Ta2CdC (P63/mmc, no. 194) by SG4 -> electronic density of states near the Fermi level (within about 0.2 eV) 0.314 states/eV per atom
NaGaSiO4 (I-4, no. 82) by HSE06 -> mass per unit volume 3.200 g/cm3, nearest-neighbor distance averaged over all atoms 1.767 Å, length of lattice vector a 4.971 Å, c-axis lattice parameter 7.763 Å, ⟨dNN⟩ (Si site, 4-fold coordination) 1.630 Å
TaPdS2 (P-6m2, no. 187) by PBEsol -> elastic constant C13 89.15 GPa, elastic constant C33 462.1 GPa, elastic constant C44 25.15 GPa, isotropically averaged Drude plasma energy 3.394 eV, intraband plasma frequency ωp (E ∥ ab) 3.500 eV, intraband plasma frequency ωp (E ∥ c) 3.173 eV
Ac4AsPH4Br2 (C2/m, no. 12) by PBEsol -> average volume per atom 21.7 Å^3/atom
cubic BAs (F-43m), -1% uniaxial strain along [001] by r2SCAN -> computed minimum direct band gap 3.308 eV; vs measured: unstrained BAs (F-43m): smallest direct gap = 4.12 eV (298 K, ellipsometry)
Cu2HgGeS2Te2 (C2, no. 5), +1% biaxial strain in the (010) plane by PBEsol -> average volume per atom 23.6 Å^3/atom
WHf3Se8 (P-6m2, no. 187) by r²SCAN+rVV10 -> E_form -1.11 eV per atom
AgCuAl4 (P4/mmm, no. 123) by HSE06 -> electronic density of states near the Fermi level (within about 0.2 eV) 0.224 states/eV per atom
IrPd3In4 (P4/mmm, no. 123) by r2SCAN -> electronic density of states near the Fermi level (within about 0.2 eV) 0.283 states/eV per atom
Al5C3N (P63mc, no. 186) by r2SCAN -> length of lattice vector a 3.289 Å, c-axis lattice parameter 21.68 Å, mass per unit volume 3.023 g/cm3, nearest-neighbor distance averaged over all atoms 1.922 Å, d_min(C–first shell) 1.887 Å, longest C bond length in the first coordination shell 2.177 Å; vs measured: a = 3.276 Å (hexagonal), density = 3.039 g/cm³ (X-ray density, X-ray diffraction)
MgTiAuPt (F-43m, no. 216) by MACE-MPA-0 (machine-learned potential) -> E_form -0.66 eV per atom
V5Co (Cmmm, no. 65) by PBEsol -> lowest optical phonon frequency at Γ (imaginary shown as negative) 144.9 cm⁻¹
Na2TlCl3 (Immm, no. 71) by PBEsol -> lowest optical phonon frequency at Γ (imaginary shown as negative) 37.37 cm⁻¹, direction-averaged optical dielectric constant 3.329, polarization-averaged long-wavelength refractive index 1.825
delafossite CuAlO2 (R-3m), -3% biaxial strain in the (11-20) plane by PET-MAD-S 1.6 (machine-learned potential) -> strain-induced change in total energy 28.93 meV atom⁻¹, average in-plane normal stress (+ tensile, − compressive) -16.48 GPa
AsNO (P-4, no. 81) by HSE06 -> computed Eg 3.25 eV
Cs2KCo3Se6 (C2/m, no. 12) by B1WC -> computed Eg 1.57 eV
MoCl6 (P-31m, no. 162), at 1.5 GPa by r²SCAN+D3(BJ) -> computed minimum direct band gap 1.047 eV
KNa2TlBrCl3 (Pm, no. 6), +1.5% biaxial strain in the (001) plane by r2SCAN -> lowest optical phonon frequency at Γ (imaginary shown as negative) 47.18 cm⁻¹
spinel ZnGa2O4 (Fd-3m) by B1WC -> computed Eg 4.08 eV
FrAgF5 (C2/m, no. 12), +1% biaxial strain in the (010) plane by r2SCAN -> electronic density of states near the Fermi level (within about 0.2 eV) 0.074 states/eV per atom, strain-induced change in total energy 0.438 meV atom⁻¹, average in-plane normal stress (+ tensile, − compressive) 0.394 GPa
Cu2SnSb (R3m, no. 160) by PBEsol -> electronic density of states near the Fermi level (within about 0.2 eV) 0.407 states/eV per atom, mean Fermi velocity ⟨vF⟩ 9.552 10⁵ m/s, isotropically averaged Drude plasma energy 7.430 eV, intraband plasma frequency ωp (E ∥ ab) 7.238 eV, intraband plasma frequency ωp (E ∥ c) 7.800 eV, product of resistivity and electron mean free path, averaged over directions 9.113 10⁻¹⁶ Ω m²
CaGa2S3Se (P1, no. 1) by SevenNet-l3i5 (machine-learned potential) (remark: without LO-TO splitting) -> top zone-centre optical mode 351 cm⁻¹
SrNi2Si2N (I4/mmm, no. 139), +2% uniaxial strain along [100] by r2SCAN -> computed Eg 0.00 eV
Cd2AsBr (I-42d, no. 122) by r²SCAN+D3(BJ) -> conduction-band effective mass 0.11 m₀